Computed values

r2SCAN+rVV10 with independent particles and HSE06's gap run on Sb16Se21S3 (space group P-1), gap: HSE06, wavelength: 589, thickness: 500 finished: polarization anisotropy of the absorption onset = 0.18 eV, abs. coeff. (589 nm) = 20.26 per μm, theoretical maximum solar cell efficiency for a film 500 nm thick = 27.8 %, high-frequency dielectric constant ε_∞ in the independent-particle approximation = 14.34
DFT (r2SCAN) run on Rh2CdSi (space group P4/mmm) finished: volume per atom = 14.4 Å^3/atom
r2SCAN+rVV10 run on SrSnS3 (space group Pnma) finished: B_0 = 60 GPa
DFT (r2SCAN) run on Lu3Tl (20-21) (space group P6_3/mmc) finished: surface energy = 1.07 J/m²
DFT (r2SCAN) run on DyHg3 (space group P63/mmc) finished: shear modulus = 19 GPa, Young's modulus E = 53 GPa
RPBE run on La7Ni16 (space group I-42m) finished: O adsorption energy (RPBE) = -1.61 eV
DFT (r2SCAN) run on RhPtBeZn (space group F-43m) finished: volume per atom = 12.4 Å^3/atom
hybrid DFT (HSE06) run on Sr2Ag2NiO2Se2 (space group I4/mmm) finished: calculated minimum direct energy gap = 1.76 eV, calculated band gap including spin-orbit coupling = 1.76 eV
DFT (PBEsol) run on LuAuAl (space group P-62m) finished: formation energy = -0.81 eV per atom
r2SCAN+rVV10 run on BiInSe3 (space group R3m) finished: formation energy = -0.55 eV per atom
DFT (r2SCAN) run on Nb3O (space group R-3c) finished: net spin moment = 0.00 μ_B/atom
r2SCAN+rVV10 run on ScHf2Sb (space group Cmcm) finished: D_calc = 9.58 g cm⁻³, energy above the convex hull of competing phases = -33 meV/atom, cohesive energy per atom = 5.71 eV per atom, Fermi-level density of states = 0.75 per eV per atom